- Si0.5Ge0.5(100), with OH on each dimer's Si and H on its Ge, on alternate sides of the row, reaction BuSH → SBu* + H* (by S-H scission, opening one of the surface's Si-Ge bonds; BuSH = butanethiol), 1.22 nm² surface unit cell: HSE06-D3(BJ)//r²SCAN+rVV10 (remark: r2SCAN+rVV10 missed its lab check on barriers; one random arrangement of the alloy) Ea from the adsorbed state 1.26 eV, ETS − E(separated reactants) 0.52 eV
- (2×1) phase of H-covered Ge(001), reaction H* + H* → H2(g) (recombinative desorption) at the two atoms of one dimer (Ge-H and Ge-H), surface cell area 2.56 nm²: rev-vdW-DF2//r²SCAN+rVV10 (remark: r2SCAN+rVV10 missed its lab check on barriers) activation energy 1.83 eV, reverse reaction barrier relative to the adsorbed product state 0.92 eV
- amorphous SiO2 with 4.1 F per nm², etch step (*O)2SiF2 + COF2(g) → (*O)SiF3 + *OCOF (COF2 breaking the Si-O back bond), at the Si that starts bonded to F at 1.56, F at 1.58, O at 1.60 and O at 1.61 Å, whose 1.61 Å bond breaks, 1.45 nm² cell: HSE06-D3(BJ)//r²SCAN+rVV10 with a ωB97M-V cluster correction (remark: r2SCAN+rVV10 missed its lab check on barriers; one patch of a glass that a learned potential made; one site of one small amorphous model; the surface is metastable, as it has a lower form) energy barrier from the adsorbed reactants to the transition state 1.92 eV, relative TS energy (separated reactants = 0) 1.62 eV, backward activation energy Ea,b 1.74 eV, overall forward barrier (maximum energy rise between any two states in reaction order) 1.92 eV
- β-Si₃N₄(10-10) slab capped with 4.5 NH₂/nm² and 4.5 NH/nm², etch step (*N)3Si(NH2) + HF(g) + NH3(g) → (*N)3SiF + NH3(g) + NH3(g) (HF replacing NH2, with NH3 as the proton's relay), 1.32 nm² supercell: HSE06-D3(BJ)//r²SCAN+rVV10 (remark: r2SCAN+rVV10 missed its lab check on barriers) activation barrier (from an intermediate) 0.90 eV, relative TS energy (separated reactants = 0) -0.51 eV, activation energy of the reverse reaction starting from the adsorbed products 1.13 eV, maximum energy increase from any state to any later state along the reaction path, counting desorption 0.90 eV